Simulation summary

| Formula | System | Functional | Remark | Result |
|---|---|---|---|---|
| Ir(C2H4)F5 on Al/Ir-terminated IrAl(110) | - | rev-vdW-DF2 | some starts fell apart, so it may be short-lived | shortest bond from adsorbate F to surface Al 1.79 Å; longest Ir-C bond length within the adsorbate 2.13 Å; C-C bond length within the adsorbate 1.41 Å; longest Ir-F bond length within the adsorbate 2.28 Å |
| HF adsorbed on bare α-Al2O3(0001) | coverage 0.73 per nm², reacted: split into F (on Al) and H (on O), 1 F-H bond opened | r2SCAN+rVV10 | - | shortest bond from adsorbate F to surface Al 1.66 Å; shortest bond from adsorbate H to surface O 0.97 Å |
| F* on Al-terminated RuAl(100) with I preadsorbed at a coverage of 4.7 nm⁻² | in-plane cell area 1.07 nm² | rev-vdW-DF2 | - | shortest bond from adsorbate F to surface Al 1.70 Å |